Relaxed structures from a DFT study of a C vacancy near the interface of SiO2 on the polar faces of 4H-SiC (model 3)

They can include metastable forms and reference structures, such as a clean host or a free molecule. Learned potentials proposed many of the starting structures, and made any amorphous part.

A periodic cell (C181H16O124Si238), relaxed in HSE06:
559
Lattice="10.6704 11.089 0 -11.524 11.089 0 -0.2774 0.1456 26.3739" pbc="T T T"
C 4.122 4.501 0.596
C 3.272 7.497 0.603
C 3.685 15.576 0.626
C 2.851 18.561 0.599
C 0.035 0.056 0.749
C -0.968 3.02 0.741
C -5.589 9.633 0.695
C 5.502 9.664 0.685
C -3.496 11.87 0.688
C 7.606 11.887 0.669
C -6.496 12.613 0.705
C 4.597 12.62 0.724
C -1.394 14.098 0.741
C -4.382 14.856 0.667
C 6.699 14.852 0.706
C 1.955 2.185 0.751
C 1.155 5.225 0.754
C -1.802 5.971 0.801
C -4.789 6.704 0.786
C 6.314 6.72 0.758
C 0.333 8.174 0.806
C -2.584 8.977 0.823
C 8.514 8.967 0.816
C -8.687 10.411 0.832
C 2.404 10.417 0.842
C -0.394 11.144 0.762
C 1.528 13.272 0.767
C 0.726 16.307 0.758
C -2.227 17.057 0.79
C -0.09 19.262 0.798
Si -7.811 13.844 1.234
Si -1.326 1.271 1.282
Si 0.727 3.502 1.348
Si -2.252 4.246 1.336
Si 2.867 5.746 1.268
Si -6.088 7.933 1.323
Si 5.013 7.952 1.3
Si -6.91 10.881 1.285
Si 4.179 10.893 1.298
Si -1.756 12.351 1.288
Si -4.787 13.118 1.311
Si 6.307 13.116 1.328
Si 3.283 13.839 1.262
Si -2.673 15.332 1.322
Si -5.672 16.075 1.293
Si 5.413 16.068 1.327
Si 2.436 16.824 1.282
Si -0.105 6.458 1.381
Si -3.071 7.203 1.363
Si 2.026 8.665 1.387
Si -0.87 9.445 1.42
Si -3.922 10.176 1.381
Si 7.18 10.187 1.356
Si 0.298 14.585 1.353
Si -0.531 17.545 1.371
Si -3.493 18.291 1.357
Si 1.606 19.746 1.375
Si -1.295 20.535 1.41
Si -9.899 11.634 1.624
Si 1.193 11.635 1.635
C 0.75 3.502 3.238
C -2.24 4.239 3.228
C 2.888 5.732 3.178
C -3.078 7.215 3.246
C -6.087 7.939 3.215
C 5.013 7.946 3.195
C 7.173 10.165 3.232
C -6.927 10.887 3.2
C 4.167 10.89 3.207
C -1.794 12.362 3.21
C 9.307 12.369 3.205
C -4.795 13.111 3.199
C 6.304 13.11 3.212
C 3.295 13.85 3.183
C -7.8 13.853 3.162
C 0.322 14.586 3.241
C -2.666 15.325 3.215
C -5.661 16.07 3.185
C 5.43 16.068 3.213
C 2.459 16.818 3.19
C -3.503 18.303 3.234
C -0.096 6.459 3.262
C 2.04 8.668 3.269
C -0.92 9.424 3.295
C -3.929 10.158 3.251
C -0.521 17.549 3.254
C 1.618 19.757 3.263
C -1.342 20.518 3.285
C -9.907 11.635 3.414
C 1.187 11.632 3.423
Si 2.462 4.003 3.829
Si 4.589 6.218 3.823
Si 6.729 8.435 3.84
Si -5.221 11.386 3.849
Si 5.878 11.385 3.848
Si -3.083 13.598 3.838
Si 8.016 13.6 3.845
Si -6.085 14.346 3.813
Si 5.01 14.343 3.832
Si 2.032 15.091 3.84
Si -3.943 16.563 3.832
Si 4.157 17.304 3.846
Si 0.316 1.797 3.913
Si -0.529 4.737 3.872
Si -3.52 5.475 3.85
Si 1.613 6.944 3.874
Si -1.368 7.694 3.893
Si -4.372 8.43 3.861
Si -7.352 9.17 3.869
Si 3.745 9.17 3.861
Si -2.217 10.65 3.882
Si 8.885 10.656 3.871
Si -8.176 12.138 3.884
Si 2.916 12.137 3.896
Si -0.116 12.882 3.915
Si -0.956 15.826 3.862
Si 1.187 18.035 3.874
Si -1.793 18.788 3.877
Si 0.346 20.978 3.947
Si 0.767 9.887 3.953
C 2.469 4.002 5.731
C -3.514 5.474 5.745
C 4.596 6.218 5.717
C 6.733 8.433 5.729
C -5.219 11.381 5.743
C 5.879 11.383 5.74
C -3.083 13.6 5.735
C 8.017 13.603 5.742
C -6.076 14.345 5.712
C 5.019 14.345 5.728
C 2.04 15.091 5.739
C -3.936 16.565 5.723
C 4.165 17.306 5.74
C 0.33 1.794 5.794
C -0.518 4.74 5.766
C 1.617 6.95 5.764
C -1.37 7.691 5.784
C -4.37 8.425 5.753
C -7.351 9.176 5.764
C 3.744 9.175 5.752
C 0.762 9.902 5.822
C -2.225 10.644 5.773
C 8.879 10.654 5.762
C -8.188 12.135 5.77
C 2.904 12.135 5.778
C -0.104 12.876 5.793
C -0.944 15.83 5.753
C 1.193 18.044 5.765
C -1.793 18.789 5.764
C 0.344 20.995 5.82
Si -4.797 13.109 6.347
Si -2.651 15.332 6.348
Si -5.646 16.073 6.331
Si 0.769 3.521 6.399
Si -2.226 4.243 6.367
Si 2.897 5.722 6.368
Si -0.083 6.461 6.404
Si -3.082 7.198 6.379
Si -6.078 7.937 6.381
Si 5.026 7.94 6.352
Si 2.044 8.671 6.404
Si -0.949 9.412 6.422
Si -3.937 10.147 6.378
Si 7.167 10.152 6.361
Si -6.92 10.897 6.389
Si 4.175 10.894 6.38
Si -9.903 11.647 6.41
Si 1.187 11.64 6.41
Si -1.808 12.371 6.387
Si 9.296 12.379 6.388
Si 6.302 13.111 6.352
Si -7.776 13.862 6.364
Si 3.318 13.863 6.374
Si 0.337 14.603 6.387
Si 5.444 16.072 6.357
Si 2.466 16.811 6.38
Si -0.513 17.556 6.385
Si -3.504 18.292 6.352
Si 1.622 19.762 6.414
Si -1.37 20.509 6.409
C -2.215 4.247 8.249
C 5.03 7.941 8.231
C 7.173 10.147 8.243
C -4.799 13.104 8.229
C 6.3 13.108 8.232
C -7.784 13.86 8.242
C -2.636 15.335 8.225
C -5.639 16.074 8.21
C 5.442 16.073 8.242
C -3.492 18.295 8.231
C -1.366 1.289 8.264
C 0.78 3.526 8.295
C 2.904 5.727 8.255
C -0.07 6.468 8.3
C -3.073 7.198 8.262
C -6.08 7.935 8.269
C -9.052 8.679 8.303
C 2.038 8.675 8.286
C -0.946 9.414 8.312
C -3.936 10.138 8.267
C -6.928 10.897 8.273
C 4.166 10.892 8.259
C 1.184 11.638 8.304
C -9.907 11.652 8.306
C -1.803 12.364 8.261
C 3.312 13.86 8.253
C 0.344 14.599 8.274
C 2.463 16.813 8.269
C -0.503 17.566 8.272
C -1.365 20.514 8.297
Si -3.934 3.752 8.839
Si -4.349 14.837 8.813
Si -5.198 17.804 8.834
Si -0.096 0.063 8.932
Si 2.053 2.292 8.935
Si -0.932 3.012 8.891
Si 4.178 4.486 8.855
Si 1.22 5.247 8.948
Si -1.783 5.976 8.895
Si -4.782 6.711 8.874
Si 3.326 7.451 8.883
Si -2.649 8.912 8.929
Si -5.65 9.661 8.896
Si 5.461 9.667 8.858
Si -8.632 10.407 8.927
Si 2.463 10.392 8.919
Si -0.53 11.141 8.936
Si -3.512 11.869 8.865
Si 7.594 11.877 8.855
Si -6.518 12.633 8.881
Si 4.582 12.623 8.868
Si 1.621 13.365 8.921
Si -1.367 14.087 8.869
Si 3.731 15.576 8.89
Si 0.762 16.326 8.911
Si -2.21 17.067 8.864
Si 2.886 18.527 8.926
Si -0.087 19.287 8.942
Si -3.067 20.008 8.904
Si 0.34 8.191 8.954
C -3.933 3.752 10.702
C 5.466 9.674 10.734
C -3.522 11.857 10.737
C 7.589 11.869 10.723
C 4.567 12.618 10.749
C -1.361 14.072 10.745
C -4.326 14.831 10.67
C -7.321 15.569 10.723
C -2.189 17.069 10.744
C -5.184 17.809 10.703
C -0.105 0.074 10.841
C -0.923 3.01 10.772
C -1.76 5.977 10.778
C -4.777 6.714 10.75
C 3.339 7.473 10.761
C -2.641 8.9 10.841
C -5.661 9.66 10.783
C -8.64 10.416 10.823
C 2.455 10.382 10.818
C -0.541 11.145 10.844
C -6.537 12.644 10.773
C 1.623 13.363 10.828
C 3.718 15.572 10.781
C 0.756 16.324 10.809
C 2.874 18.521 10.834
C -3.055 19.999 10.812
C 1.261 5.265 10.888
C 0.346 8.199 10.876
C -9.468 13.395 10.851
C -0.082 19.3 10.86
Si -5.6 16.063 11.242
Si -2.214 4.245 11.317
Si -5.225 4.983 11.304
Si 5.053 7.951 11.32
Si -4.801 13.116 11.281
Si 6.294 13.105 11.277
Si -2.622 15.332 11.289
Si -3.069 7.152 11.441
Si -6.075 7.923 11.393
Si -3.944 10.139 11.391
Si 7.17 10.148 11.362
Si -6.931 10.914 11.412
Si 4.172 10.883 11.377
Si 1.183 11.629 11.438
Si -1.856 12.378 11.425
Si 9.248 12.392 11.423
Si 0.321 14.594 11.406
Si -3.482 18.249 11.398
Si 0.767 3.539 11.462
Si 3.054 5.76 11.46
Si -0.062 6.472 11.49
Si -9.043 8.701 11.492
Si 2.063 8.655 11.502
Si -0.943 9.427 11.518
Si -9.913 11.664 11.451
Si -7.766 13.913 11.495
Si 3.335 13.859 11.466
Si 2.448 16.789 11.475
Si -0.503 17.566 11.453
Si -1.367 20.532 11.503
C -2.228 4.244 13.139
C -4.825 13.107 13.092
C 6.266 13.068 13.086
C -2.602 15.348 13.109
C -5.627 16.077 13.051
C 5.408 16.074 13.117
C 5.042 7.895 13.181
C 7.139 10.103 13.231
C 0.668 3.534 13.35
C -6.082 7.897 13.265
C -3.967 10.118 13.264
C -6.93 10.942 13.306
C 4.174 10.853 13.258
C 1.181 11.633 13.319
C -9.931 11.703 13.335
C 9.162 12.389 13.34
C 0.287 14.592 13.284
C -3.48 18.197 13.311
C -0.107 6.46 13.397
C -3.089 7.102 13.363
C -9.017 8.731 13.424
C -1.921 12.391 13.351
C 3.36 13.855 13.444
C 2.433 16.764 13.434
C -0.482 17.577 13.371
C 2.093 8.577 13.462
C -0.946 9.445 13.475
C -7.781 14.013 13.521
C -1.369 20.555 13.46
Si 4.57 6.131 13.563
Si 6.748 8.337 13.779
Si -4.368 8.358 13.838
Si -5.204 11.446 13.782
Si 5.881 11.395 13.754
Si -0.186 12.863 13.834
Si -3.249 13.763 13.842
Si -3.973 16.373 13.833
Si 0.206 1.794 13.858
Si -0.647 4.752 13.918
Si -3.591 5.258 13.879
Si 3.85 9.116 13.931
Si 2.928 12.088 13.91
Si 7.826 13.729 13.852
Si -5.885 14.436 13.884
Si 5.203 14.38 13.875
Si -1.001 15.846 13.874
Si 4.195 17.236 13.86
Si -1.407 7.68 14.018
Si -7.251 9.191 13.967
Si -2.321 10.658 13.991
Si 8.768 10.656 13.98
Si -8.202 12.197 13.96
Si 1.961 14.994 14.034
Si 1.224 18.091 14.032
Si -1.807 18.775 13.986
Si 0.813 9.93 14.074
Si -10.294 10 14.055
Si 1.564 6.809 14.218
Si 2.223 4.043 14.285
C 6.708 14.805 15.096
C -4.363 14.866 15.075
O 4.488 5.887 15.217
O 6.718 8.197 15.395
O 5.995 11.587 15.372
O -5.047 11.669 15.396
O -0.332 12.944 15.444
O -0.019 1.796 15.464
O -6.246 5.941 15.469
H -1.433 7.657 15.499
O -4.398 8.252 15.461
O 2.993 11.908 15.532
O -1.308 15.918 15.503
H -1.845 18.74 15.467
O -0.905 4.852 15.56
O 4.237 9.092 15.551
O -6.868 9.159 15.595
O 8.437 10.647 15.612
O -2.629 10.654 15.624
O -8.186 11.991 15.583
O -10.095 10.213 15.701
O 1.011 10.227 15.709
O 1.623 14.716 15.664
O 1.342 18.289 15.67
O 1.91 3.517 15.847
O 1.529 7.258 15.812
H 6.698 14.792 16.18
H -4.345 14.864 16.158
Si 5.558 8.66 16.417
Si 7.081 11.037 16.431
Si -3.966 11.09 16.449
Si -5.548 8.746 16.485
Si 0.586 13.729 16.507
Si 0.832 2.536 16.609
Si -9.187 11.238 16.609
Si 1.964 11.243 16.585
Si 4.588 5.951 16.843
Si -1.008 15.97 17.088
Si 4.283 17.134 17.065
Si -0.653 4.841 17.159
O 6.296 9.85 17.237
Si 1.434 17.848 17.225
Si 1.767 6.71 17.318
O 5.22 7.371 17.322
O -4.793 9.947 17.267
O 1.277 12.528 17.322
O 3.111 5.858 17.426
O 7.42 12.226 17.448
O -9.999 12.413 17.401
O -5.885 7.531 17.495
O -3.549 12.248 17.471
O -0.424 14.515 17.494
O -6.149 15.81 17.529
O 0.165 16.955 17.492
O 2.75 16.97 17.483
O -0.219 3.328 17.55
O 0.586 5.712 17.648
O -8.392 10.532 17.809
O 2.699 10.513 17.81
O 5.078 15.944 17.789
O -2.199 16.586 18.003
O -1.82 5.525 18.055
O 1.393 18.934 18.422
O 1.799 7.778 18.521
O -4.548 14.264 18.849
Si 7.14 12.71 18.939
Si -3.922 12.78 18.927
O 6.604 14.235 18.988
Si -5.875 15.174 18.997
Si 5.305 15.18 19.193
Si -8.543 10.543 19.42
Si 2.576 10.528 19.423
Si -1.91 17.363 19.424
O -1.019 18.734 19.424
Si -1.511 6.302 19.473
O -0.62 7.672 19.459
O -7.1 14.256 19.528
O 4.043 14.265 19.63
O -4.979 11.793 19.668
O 6.05 11.756 19.677
O 8.541 12.595 19.741
Si 0.479 19.302 19.722
Si 0.875 8.229 19.78
O -9.955 9.825 19.835
O 1.151 9.835 19.846
O -2.557 12.806 19.795
O -7.286 9.644 19.92
O 3.826 9.61 19.914
O -2.957 6.749 20.005
O -8.501 12.044 20.045
O -3.362 17.784 19.974
O 2.641 12.027 20.052
O -5.604 16.36 20.056
O -5.094 5.213 20.321
O -1.127 16.26 20.334
O -0.755 5.219 20.424
O -5.267 7.875 20.509
O 5.86 7.858 20.544
Si -7.703 13.299 20.7
Si -4.79 17.596 20.695
Si -4.353 6.573 20.778
Si 3.41 13.273 20.755
Si 4.76 8.934 21.048
Si -6.343 8.963 21.038
O 1.293 7.67 21.249
O 0.93 18.711 21.175
Si -5.259 11.724 21.272
Si 5.828 11.691 21.291
Si 8.633 12.683 21.344
Si -2.505 12.844 21.403
O -6.519 12.669 21.609
O -1.57 3.062 21.748
O -5.527 10.193 21.726
O 5.566 10.163 21.75
O 4.583 12.638 21.676
O 2.477 14.147 21.738
O -8.604 14.198 21.691
Si -0.762 4.441 21.837
Si -1.175 15.627 21.816
O -2.13 14.33 21.87
O 9.654 11.609 21.972
O -1.437 11.805 22.018
O 7.164 12.322 21.951
O -3.955 12.376 21.975
O 2.776 5.746 22.101
O -7.304 8.166 22.052
O 3.777 8.167 22.062
O 2.384 16.796 22.092
Si 2.439 7.314 22.335
O -4.479 17.241 22.254
Si 2.044 18.369 22.302
O 0.698 4.18 22.448
O -4.008 6.404 22.351
O 0.263 15.272 22.428
Si 2.301 4.286 22.605
Si 1.866 15.354 22.615
O -1.878 16.735 22.741
O -1.573 5.346 22.875
O -2.378 9.704 23.287
O -2.676 20.584 23.28
Si -2.9 6.008 23.444
Si 9.501 10.969 23.438
Si -3.333 16.982 23.36
Si -1.62 11.123 23.464
O 1.999 7.63 23.896
O 1.613 18.658 23.875
O -11.231 11.061 24.118
O -0.148 11.08 24.128
O 2.743 4.197 24.178
O -2.346 7.313 24.201
O 2.262 15.271 24.199
O -3.126 18.255 24.303
Si -3.004 8.743 24.427
O 8.529 11.775 24.43
O -3.667 15.806 24.394
Si -3.492 19.789 24.427
O 6.429 8.781 24.491
O -2.516 11.991 24.483
O -3.529 5.098 24.591
O -4.601 8.554 24.574
O -6.21 15.327 24.598
O -7.098 9.051 24.702
O 3.933 9.156 24.712
O -5.095 11.018 24.674
O 5.845 11.243 24.718
O -4.565 13.437 24.706
O 6.9 13.613 24.671
O 4.801 15.071 24.665
O 4.059 6.444 24.768
O 3.669 17.439 24.777
Si 3.923 4.857 25.1
Si -7.904 7.683 25.064
Si 3.158 7.768 25.075
Si 3.475 15.86 25.126
Si -5.681 9.612 25.221
Si 5.342 9.768 25.203
Si -3.958 12.056 25.214
Si 7.151 12.118 25.189
Si -4.766 14.938 25.183
Si 6.308 14.982 25.235
Si -10.704 11.494 25.571
Si 0.387 11.497 25.583
O 1.36 1.975 25.725
O 0.939 13.062 25.741
O -2.527 9.406 25.814
O -9.355 10.563 25.799
O 1.73 10.559 25.809
O -2.934 20.4 25.804
H -1.213 3.194 26.018
H 0.818 5.363 26.031
H 6.06 6.875 26.037
H -6.762 12.739 25.981
H 4.322 12.753 26.001
H -1.631 14.264 26.018
H 0.4 16.441 26.034
H -2.048 6.136 26.086
H -5.045 6.844 26.067
H 0.054 8.33 26.084
H -2.48 17.221 26.074
H -0.368 19.422 26.076
